DFT results

Q: What does r2SCAN give for a Zn atom (bonded to 4 O; 3.32 Å from the defect) at an O vacancy holding one H (charge -1; as H on metal; the missing O was bonded to 4 Zn; nearest metals Zn at 1.6 Å, Zn at 1.8 Å, Zn at 1.9 Å, Zn at 2.1 Å and Zn at 2.9 Å) in amorphous Ga-Zn-O with Ga:Zn = 1:2 (remark: such values missed their lab check; a learned potential made the glass; it may ionize in a larger cell; metals trap two of the electrons, and in HSE06 such forms are almost never as stable as charge +1; the sign means little, as η is near 1)?
A: The nuclear quadrupole coupling constant C_Q of ⁶⁷Zn is 30.9 MHz and the asymmetry ηQ of the quadrupole coupling tensor is 0.90.

Q: What does HSE06 on r2SCAN geometries give for a Zn atom (bonded to 4 O at 1.94 to 2.24 Å) in amorphous multicomponent oxide with In, Ga and Zn cations in a mole ratio of 5:1:3 (defect-free, melt-quenched sample 4) (remark: such values missed their lab check; a learned potential made the glass)?
A: The nuclear quadrupole coupling constant C_Q of ⁶⁷Zn is 25.4 MHz.

Task: estimate the r2SCAN result for a Zn atom (with a share of the trapped electrons; neighbours O at 1.93, 2.05 and 2.06 Å; nearest metal Zn at 2.50 Å; 3.02 Å from the defect) at interstitial H (charge -1; as a hydroxyl; nearest metals Ga at 2.3 Å, Zn at 2.4 Å, Zn at 2.5 Å, Zn at 2.6 Å and Zn at 2.6 Å) in amorphous multicomponent oxide with In, Ga and Zn cations in a mole ratio of 1:3:6 (remark: such values missed their lab check; a learned potential made the glass; metals trap two of the electrons, and in HSE06 such forms are almost never as stable as charge +1; includes a lasting rearrangement of the glass).
Answer: nuclear quadrupole coupling constant C_Q of ⁶⁷Zn 13.5 MHz and asymmetry ηQ of the quadrupole coupling tensor 0.39

Q: What does LAK on r2SCAN geometries give for a Zn atom (bonded to 4 O at 1.89 to 2.05 Å) in amorphous InGaZnO4 (defect-free, quenched sample 3) (remark: such values missed their lab check; a learned potential made the glass)?
A: The nuclear quadrupole coupling constant C_Q of ⁶⁷Zn is 18.2 MHz.

Q: What does r2SCAN with semicore states give for a Zn atom (bonded to 4 O at 1.89 to 2.06 Å) in amorphous multicomponent oxide with In, Ga and Zn cations in a mole ratio of 3:1:2 (defect-free, melt-quenched sample 6) (remark: such values missed their lab check; a learned potential made the glass; the sign means little, as η is near 1)?
A: The nuclear quadrupole coupling constant C_Q of ⁶⁷Zn is 20.1 MHz.

Q: What does LAK on r2SCAN geometries give for a Zn atom (bonded to 4 O at 1.97 to 2.05 Å) in amorphous multicomponent oxide with In, Ga and Zn cations in a mole ratio of 2:1:3 (defect-free, melt-quenched sample 2) (remark: such values missed their lab check; a learned potential made the glass; the sign means little, as η is near 1)?
A: The nuclear quadrupole coupling constant C_Q of ⁶⁷Zn is -11.4 MHz.

Q: What does HSE06 on r2SCAN geometries give for a Zn atom (bonded to 4 O; 3.72 Å from the defect) at an O vacancy holding one H (charge -1; as H on metal; the missing O was bonded to 4 Zn; nearest metals Zn at 1.3 Å, Zn at 1.7 Å, Zn at 1.7 Å, Zn at 2.8 Å and In at 3.3 Å) in amorphous In-Zn-O with In:Zn = 1:3 (remark: such values missed their lab check; a learned potential made the glass; it may ionize in a larger cell; metals trap two of the electrons, and in HSE06 such forms are almost never as stable as charge +1; includes a lasting rearrangement of the glass)?
A: The nuclear quadrupole coupling constant C_Q of ⁶⁷Zn is -17.8 MHz.

Q: What does r2SCAN with semicore states give for a Zn atom (bonded to 4 O at 1.90 to 2.10 Å) in amorphous In-Zn oxide (In:Zn = 2:1) (defect-free, quenched sample 2) (remark: such values missed their lab check; a learned potential made the glass)?
A: The nuclear quadrupole coupling constant C_Q of ⁶⁷Zn is 19.7 MHz.

Q: What does LAK on r2SCAN geometries give for a Zn atom (bonded to 4 O; 2.52 Å from the defect) at interstitial H (charge -1; as a hydroxyl; nearest metals Zn at 2.5 Å, Zn at 2.5 Å, Zn at 2.6 Å, In at 2.6 Å and In at 2.6 Å) in amorphous In-Zn-O with In:Zn = 1:1 (remark: such values missed their lab check; a learned potential made the glass; metals trap two of the electrons, and in HSE06 such forms are almost never as stable as charge +1)?
A: The nuclear quadrupole coupling constant C_Q of ⁶⁷Zn is 17.1 MHz.

Q: What does r2SCAN give for a Zn atom (bonded to 4 O; 3.29 Å from the defect) at interstitial H (charge -1; as a hydroxyl; nearest metals In at 2.5 Å, In at 2.6 Å, In at 2.8 Å, Zn at 2.8 Å and Ga at 3.0 Å) in amorphous multicomponent oxide with In, Ga and Zn cations in a mole ratio of 1:1:2 (remark: such values missed their lab check; a learned potential made the glass; metals trap two of the electrons, and in HSE06 such forms are almost never as stable as charge +1; includes a lasting rearrangement of the glass; the sign means little, as η is near 1)?
A: The nuclear quadrupole coupling constant C_Q of ⁶⁷Zn is 42.9 MHz and the asymmetry ηQ of the quadrupole coupling tensor is 0.96.

Q: What does r2SCAN give for a Zn atom (bonded to 4 O; 2.46 Å from the defect) at interstitial H (charge -1; as H on metal; nearest metals Zn at 1.6 Å, Zn at 2.0 Å, Zn at 2.5 Å, Zn at 2.7 Å and Zn at 3.1 Å) in amorphous In-Ga-Zn oxide (In:Ga:Zn = 1:1:4) (remark: such values missed their lab check; a learned potential made the glass; usually not the lowest form at this charge)?
A: The nuclear quadrupole coupling constant C_Q of ⁶⁷Zn is 13.3 MHz and the asymmetry ηQ of the quadrupole coupling tensor is 0.78.

Task: estimate the r2SCAN result for a Zn atom (bonded to 4 O; 3.95 Å from the defect) at interstitial H (charge -1; as H on metal; nearest metals Zn at 1.7 Å, Zn at 1.9 Å, In at 2.5 Å, Zn at 2.6 Å and Zn at 2.7 Å) in amorphous In-Zn-O with In:Zn = 1:5 (remark: such values missed their lab check; a learned potential made the glass; usually not the lowest form at this charge; the sign means little, as η is near 1).
Answer: nuclear quadrupole coupling constant C_Q of ⁶⁷Zn 28.3 MHz and asymmetry ηQ of the quadrupole coupling tensor 0.92